Calculated properties

Crystal & System & Theory & Remark & Bader charge on the reacting O atom in the transition state [e] & Bader charge on the reacting H atom in the transition state [e] & Bader charge on the reacting Mo atom in the transition state [e] & Bader charge on the reacting Cl atom in the transition state [e] \\
\hline
a-SiO$_2$ with a surface OH coverage of 4.1 per nm² & reaction O-H* + MoO2Cl2 → O-MoO2Cl* + HCl at a full inhibitor layer of trimethoxy(phenyl)silane (bound by SiPh(OMe)3 + H* → SiC8H11O2* + CH4O; 2.1 per nm²), less one molecule per cell,, 1.45 nm² cell & r2SCAN+rVV10 & one patch of a glass that a learned potential made; the reference layer relaxed to a lower form; the slab has a lower form & -1.42 & 0.49 & 2.61 & -0.55 \\